Computed values

With r2SCAN, we obtain for the lanthanum tungsten oxide La2WO6 (#13) an electric field gradient V_zz at W of -26.9 ×10²¹ V/m² and a (V_xx − V_yy)/V_zz at the W site of 0.42.

With r2SCAN, we obtain for intermetallic HfAg (#129) an electric field gradient V_zz at Hf of 14.5 ×10²¹ V/m², a (V_xx − V_yy)/V_zz at the Hf site of 0.00, a magnitude of e²qQ/h at the Hf site of 1178 MHz, a highest NQR transition frequency for Hf of 253 MHz, an electric field gradient V_zz at Ag of -4.46 ×10²¹ V/m² and a (V_xx − V_yy)/V_zz at the Ag site of 0.00.

With r2SCAN, we obtain for intermetallic BaCa2Zn2Sn2 (#166) an electric field gradient V_zz at Sn of -12.3 ×10²¹ V/m² and a (V_xx − V_yy)/V_zz at the Sn site of 0.00.

With r2SCAN, we obtain for intermetallic ZrCuZn (#189) an electric field gradient V_zz at Zr of 5.31 ×10²¹ V/m², a (V_xx − V_yy)/V_zz at the Zr site of 0.43, a magnitude of e²qQ/h at the Zr site of 22.6 MHz, a highest NQR transition frequency for Zr of 6.56 MHz, an electric field gradient V_zz at Zn of -2.42 ×10²¹ V/m² and a (V_xx − V_yy)/V_zz at the Zn site of 0.01.

Calculations on the rubidium potassium thorium chloride RbKThCl6 (#163) with r²SCAN+rVV10 yield an electric field gradient V_zz at Cl of 2.81 ×10²¹ V/m², a (V_xx − V_yy)/V_zz at the Cl site of 0.47, a magnitude of e²qQ/h at the Cl site of 5.55 MHz and a highest NQR transition frequency for Cl of 2.87 MHz.

With r²SCAN+U+rVV10, we obtain for the cesium thallium molybdenum chloride CsTl2MoCl6 (#14) an electric field gradient V_zz at Mo of -0.79 ×10²¹ V/m², a (V_xx − V_yy)/V_zz at the Mo site of 0.89, a magnitude of e²qQ/h at the Mo site of 0.420 MHz and a highest NQR transition frequency for Mo of 0.113 MHz.

With r2SCAN, we obtain for Sc8As3P3S (#166) an electric field gradient V_zz at As of 1.75 ×10²¹ V/m², a (V_xx − V_yy)/V_zz at the As site of 0.97, a magnitude of e²qQ/h at the As site of 13.2 MHz, a highest NQR transition frequency for As of 7.56 MHz, an electric field gradient V_zz at P of -0.64 ×10²¹ V/m² and a (V_xx − V_yy)/V_zz at the P site of 0.87.

With r2SCAN, we obtain for the lanthanum copper gallium silicide LaCuGa2Si (#44) an electric field gradient V_zz at La of 3.90 ×10²¹ V/m², a (V_xx − V_yy)/V_zz at the La site of 0.46, a magnitude of e²qQ/h at the La site of 19.4 MHz, a highest NQR transition frequency for La of 4.07 MHz, an electric field gradient V_zz at Cu of -2.79 ×10²¹ V/m² and a (V_xx − V_yy)/V_zz at the Cu site of 0.18.

Calculations on C12H12CoN8O2 (#14) with r²SCAN+rVV10 yield an electric field gradient V_zz at Co of -11.7 ×10²¹ V/m², a (V_xx − V_yy)/V_zz at the Co site of 0.81, a magnitude of e²qQ/h at the Co site of 119 MHz, a highest NQR transition frequency for Co of 23.6 MHz, an electric field gradient V_zz at O of 16.5 ×10²¹ V/m² and a (V_xx − V_yy)/V_zz at the O site of 0.98.

With r2SCAN, we obtain for the calcium bismuth fluoride CaBi2F11 (#72) an electric field gradient V_zz at Ca of 1.41 ×10²¹ V/m², a (V_xx − V_yy)/V_zz at the Ca site of 0.22, a magnitude of e²qQ/h at the Ca site of 1.39 MHz, a highest NQR transition frequency for Ca of 0.297 MHz, an electric field gradient V_zz at Bi of 23.9 ×10²¹ V/m² and a (V_xx − V_yy)/V_zz at the Bi site of 0.20.

Calculations on the calcium copper zinc silicide Ca2Cu4ZnSi3 (#115) with r2SCAN yield an electric field gradient V_zz at Ca of 1.14 ×10²¹ V/m², a (V_xx − V_yy)/V_zz at the Ca site of 0.23, a magnitude of e²qQ/h at the Ca site of 1.12 MHz, a highest NQR transition frequency for Ca of 0.239 MHz, an electric field gradient V_zz at Zn of 1.32 ×10²¹ V/m² and a (V_xx − V_yy)/V_zz at the Zn site of 0.00.

Calculations on the cesium silver chloride CsAgCl3 (#139) with r²SCAN+rVV10 yield an electric field gradient V_zz at Cs of 0.24 ×10²¹ V/m², a (V_xx − V_yy)/V_zz at the Cs site of 0.00, a magnitude of e²qQ/h at the Cs site of 0.020 MHz and a highest NQR transition frequency for Cs of 0.004 MHz.

With r2SCAN, we obtain for intermetallic CaMgIn2 (#123) an electric field gradient V_zz at Ca of -0.25 ×10²¹ V/m², a (V_xx − V_yy)/V_zz at the Ca site of 0.00, a magnitude of e²qQ/h at the Ca site of 0.248 MHz, a highest NQR transition frequency for Ca of 0.053 MHz, an electric field gradient V_zz at Mg of 0.26 ×10²¹ V/m² and a (V_xx − V_yy)/V_zz at the Mg site of 0.00.

With r2SCAN, we obtain for YZrFe2Ge2C (Cm) an electric field gradient V_zz at Y of -1.86 ×10²¹ V/m², a (V_xx − V_yy)/V_zz at the Y site of 0.84, an electric field gradient V_zz at Zr of 3.38 ×10²¹ V/m², a (V_xx − V_yy)/V_zz at the Zr site of 1, a magnitude of e²qQ/h at the Zr site of 14.4 MHz and a highest NQR transition frequency for Zr of 3.81 MHz.

With r2SCAN, we obtain for intermetallic FeCo2Ga4 (#139) an electric field gradient V_zz at Ga of 8.42 ×10²¹ V/m², a (V_xx − V_yy)/V_zz at the Ga site of 0.36, a magnitude of e²qQ/h at the Ga site of 34.8 MHz and a highest NQR transition frequency for Ga of 17.8 MHz.

With r²SCAN+rVV10, we obtain for C7H14ClNS2Sn (#2) an electric field gradient V_zz at N of -6.72 ×10²¹ V/m², a (V_xx − V_yy)/V_zz at the N site of 0.03, a magnitude of e²qQ/h at the N site of 3.32 MHz, a highest NQR transition frequency for N of 2.51 MHz, an electric field gradient V_zz at Sn of -38.2 ×10²¹ V/m² and a (V_xx − V_yy)/V_zz at the Sn site of 0.40.

With r²SCAN+rVV10, we obtain for the cesium lithium protactinium selenide Cs3LiPa3Se8 (#166) an electric field gradient V_zz at Cs of -11.8 ×10²¹ V/m², a (V_xx − V_yy)/V_zz at the Cs site of 0.74, a magnitude of e²qQ/h at the Cs site of 0.982 MHz, a highest NQR transition frequency for Cs of 0.198 MHz, an electric field gradient V_zz at Li of 0.027 ×10²¹ V/m² and a (V_xx − V_yy)/V_zz at the Li site of 0.00.

With r2SCAN, we obtain for intermetallic Co5Ni2Pt (#59) an electric field gradient V_zz at Ni of 0.91 ×10²¹ V/m², a (V_xx − V_yy)/V_zz at the Ni site of 0.60, a magnitude of e²qQ/h at the Ni site of 3.55 MHz and a highest NQR transition frequency for Ni of 1.88 MHz.

With r2SCAN, we obtain for the terbium scandium germanide TbScGe (#139) an electric field gradient V_zz at Sc of -1.09 ×10²¹ V/m², a (V_xx − V_yy)/V_zz at the Sc site of 0.01, a magnitude of e²qQ/h at the Sc site of 5.80 MHz, a highest NQR transition frequency for Sc of 1.24 MHz, an electric field gradient V_zz at Ge of -0.97 ×10²¹ V/m² and a (V_xx − V_yy)/V_zz at the Ge site of 0.00.

With r2SCAN, we obtain for Cr2Ni9Al (P4/mmm) an electric field gradient V_zz at Cr of 0.46 ×10²¹ V/m², a (V_xx − V_yy)/V_zz at the Cr site of 0.00, a magnitude of e²qQ/h at the Cr site of 1.68 MHz, a highest NQR transition frequency for Cr of 0.840 MHz, an electric field gradient V_zz at Al of -0.07 ×10²¹ V/m² and a (V_xx − V_yy)/V_zz at the Al site of 0.00.

Calculations on the thallium indium chromium chloride Tl2InCrCl6 (#148) with r²SCAN+U+rVV10 yield an electric field gradient V_zz at Tl of 1.00 ×10²¹ V/m², a (V_xx − V_yy)/V_zz at the Tl site of 0.02, an electric field gradient V_zz at In of 3.10 ×10²¹ V/m², a (V_xx − V_yy)/V_zz at the In site of 0.01, a magnitude of e²qQ/h at the In site of 57.8 MHz and a highest NQR transition frequency for In of 9.63 MHz.

With r2SCAN, we obtain for CsSb2F7 (C2/c) an electric field gradient V_zz at Cs of 4.21 ×10²¹ V/m², a (V_xx − V_yy)/V_zz at the Cs site of 0.36, a magnitude of e²qQ/h at the Cs site of 0.349 MHz, a highest NQR transition frequency for Cs of 0.074 MHz, an electric field gradient V_zz at Sb of -35.2 ×10²¹ V/m² and a (V_xx − V_yy)/V_zz at the Sb site of 0.19.

With r²SCAN+rVV10, we obtain for Ba4Ga2Te2S5 (#127) an electric field gradient V_zz at Ga of 3.43 ×10²¹ V/m², a (V_xx − V_yy)/V_zz at the Ga site of 0.01, a magnitude of e²qQ/h at the Ga site of 14.2 MHz, a highest NQR transition frequency for Ga of 7.09 MHz, an electric field gradient V_zz at Te of -29.3 ×10²¹ V/m² and a (V_xx − V_yy)/V_zz at the Te site of 0.58.

Calculations on the francium vanadium bromide Fr2VBr6 (#139) with r²SCAN+U+rVV10 yield an electric field gradient V_zz at Fr of -3.19 ×10²¹ V/m², a (V_xx − V_yy)/V_zz at the Fr site of 0.37, an electric field gradient V_zz at V of 9.11 ×10²¹ V/m², a (V_xx − V_yy)/V_zz at the V site of 0.05, a magnitude of e²qQ/h at the V site of 11.5 MHz and a highest NQR transition frequency for V of 2.45 MHz.

With r2SCAN, we obtain for V12RuGe3 (Pmmm) an electric field gradient V_zz at Ru of 2.03 ×10²¹ V/m², a (V_xx − V_yy)/V_zz at the Ru site of 0.78, a magnitude of e²qQ/h at the Ru site of 22.6 MHz and a highest NQR transition frequency for Ru of 6.19 MHz.

With r2SCAN, we obtain for intermetallic MnFeCo2Ga4 (#12) an electric field gradient V_zz at Mn of 4.59 ×10²¹ V/m², a (V_xx − V_yy)/V_zz at the Mn site of 0.07, a magnitude of e²qQ/h at the Mn site of 36.6 MHz, a highest NQR transition frequency for Mn of 11.0 MHz, an electric field gradient V_zz at Fe of -0.38 ×10²¹ V/m² and a (V_xx − V_yy)/V_zz at the Fe site of 0.29.

With r2SCAN, we obtain for LuInO3 (P63cm) an electric field gradient V_zz at In of -12.3 ×10²¹ V/m², a (V_xx − V_yy)/V_zz at the In site of 0.04, a magnitude of e²qQ/h at the In site of 229 MHz and a highest NQR transition frequency for In of 38.2 MHz.

Calculations on intermetallic Fe4Pd15Cu (#123) with r2SCAN yield an electric field gradient V_zz at Cu of 0.43 ×10²¹ V/m², a (V_xx − V_yy)/V_zz at the Cu site of 0.00, a magnitude of e²qQ/h at the Cu site of 2.30 MHz and a highest NQR transition frequency for Cu of 1.15 MHz.

Calculations on intermetallic CaPt5 (#191) with r2SCAN yield an electric field gradient V_zz at Ca of 3.25 ×10²¹ V/m², a (V_xx − V_yy)/V_zz at the Ca site of 0.00, a magnitude of e²qQ/h at the Ca site of 3.20 MHz and a highest NQR transition frequency for Ca of 0.686 MHz.

With r2SCAN, we obtain for intermetallic V5Ru6In (#71) an electric field gradient V_zz at In of -2.21 ×10²¹ V/m², a (V_xx − V_yy)/V_zz at the In site of 0.44, a magnitude of e²qQ/h at the In site of 41.3 MHz and a highest NQR transition frequency for In of 6.78 MHz.

Calculations on the lanthanum rhodium silicide LaRh3Si2 (#191) with r2SCAN yield an electric field gradient V_zz at La of 16.1 ×10²¹ V/m², a (V_xx − V_yy)/V_zz at the La site of 0.00, a magnitude of e²qQ/h at the La site of 80.4 MHz, a highest NQR transition frequency for La of 17.2 MHz, an electric field gradient V_zz at Rh of 2.35 ×10²¹ V/m² and a (V_xx − V_yy)/V_zz at the Rh site of 0.09.

Calculations on C8H7ClO2S (#14) with r²SCAN+rVV10 yield an electric field gradient V_zz at S of -25.2 ×10²¹ V/m², a (V_xx − V_yy)/V_zz at the S site of 0.72, a magnitude of e²qQ/h at the S site of 42.3 MHz, a highest NQR transition frequency for S of 22.9 MHz, an electric field gradient V_zz at Cl of 34.9 ×10²¹ V/m² and a (V_xx − V_yy)/V_zz at the Cl site of 0.11.